[HSE06 ΔSCF on r2SCAN+rVV10 geometries] dehydrated a-SiO2 (strained, exposed Si sites, 1.4 free OH nm⁻²), C atom (bonded to 3 H and C; 2.2 Å above the adsorbate-free surface's top heavy atom) of intact adsorbed iPrOH, at a coverage of 0.69/nm² (remark: not checked against measurements; one small patch, and a learned potential made the glass; the surface is metastable, as it has a lower form; at best metastable, as a reacted form is lower): core-level C 1s binding-energy shift (relative to C bonded to 3 H and C in gaseous iPrOH) = 1.26 eV
[r2SCAN+rVV10] free-standing (100) slab of polar orthorhombic (Pca21) HfO2 with 6 cation layers, polar axis along c, each face with 1 extra O in peroxide form per 25 Å² surface cell (remark: not checked against measurements; rough): triplet–singlet energy difference (positive when the singlet is lower) = 3.9 eV
[PBE0-D3(BJ)] gas-phase reaction Ni(dmap)2 + H2 → NiH(dmap) + Hdmap, dmap: 1-dimethylamino-2-propoxo (remark: not checked against measurements; a ground state's spin is unsure): reaction enthalpy ΔHr at T = 298 K = 139.0 kJ/mol, ΔS of reaction at T = 298 K and p = 1 bar = 123 J/(mol K)
[a collision-limit estimate on ωB97M(2)//PBE0-D3(BJ) with Lindemann falloff] gas-phase reaction Ru(acac)2(CO)2 → Ru(acac)2(CO) + CO, acac: acetylacetonate (remark: not checked against measurements): upper-limit log10 k (k in s⁻¹) at 300 °C with 100 Pa of N2 as bath gas = 2.2
[PBE0-D3(BJ)//ωB97X-D3(BJ)] gaseous Mo(N(CH3)2)3(OSiH3): ΔEST (triplet minus singlet) = 18.3 kJ/mol
[scalar-relativistic CCSD(T)] an isolated pair of neutral Rh and La atoms, lowest electronic state found, head-on collision, by centre-of-mass energy (remark: not checked against measurements): turning-point distance for a collision energy of 100 eV = 1.187 Å, turning-point distance for a collision energy of 300 eV = 0.969 Å
[ωB97M-V/SMD//B3LYP-D4] second transition state (TS2) for breaking the Si-N bond of the Si3N4 model cluster SiF3-NHSi(OH)3 with OH⁻(aq), 3 further explicit waters, etchant at 1 mol/L, associative path; at this point: Si-O forms: Wiberg index of the scissile Si–N bond to the leaving group = 0.69, intrinsic atomic orbital (IAO) charge on the Si center = 1.93 e, IAO atomic charge on the departing N atom = -1.22 e, Wiberg bond index (WBI) for the incipient Si–O bond = 0.15
[r2SCAN with semicore states] amorphous 5:1:3 indium-gallium-zinc oxide, O atom (bonded to 2 In and 2 Zn at 1.95 to 2.40 Å), quenched sample no. 4, free of defects (remark: such values missed their lab check; a learned potential made the glass): ¹⁷O quadrupolar coupling constant C_Q = 2.54 MHz
[r2SCAN+rVV10] initially bare α-Al2O3(0001), after replacing 10.2 O per nm² by 2 F each, reaction O(surface) + F2(g) → 2 F(surface) + 1/2 O2(g), 1.37 nm² cell (remark: not checked against measurements; a rebuilt layer, which a real surface needn't reach): coverage-averaged reaction energy, 0 → this coverage = -5.28 eV
[rev-vdW-DF2] solid Ga(PEt3)Cl3, molecular crystal, space group P21/c, 4 formula units per primitive cell (remark: this method missed its lab check on differences between like compounds; this functional's sublimation energies depend on the pseudopotentials): electronic sublimation energy (no vibrational corrections) = 124.1 kJ/mol, approximate solid-to-gas enthalpy change at 298 K (static energy change − 2RT) = 119.1 kJ/mol, cohesive energy of the crystal relative to unrelaxed molecules = 132.6 kJ/mol, conformational energy change from the in-crystal to the relaxed gas-phase geometry = -8.5 kJ/mol
[r2SCAN-D4//ωB97X-D3(BJ)] the gas-phase dissociation PHMe2 → PHMe + CH3 (remark: not checked against measurements): BDE at 0 K = 2.79 eV
[r2SCAN+rVV10] Si(110), with one H on each top Si atom, etch step (*Si)(*SiH)2SiH + HCl(g) → (*SiH)2SiHCl + *SiH (HCl breaking the Si-Si back bond), 1.25 nm² cell: new Si-Cl bond length in the product = 2.08 Å, new Si-H bond length in the product = 1.49 Å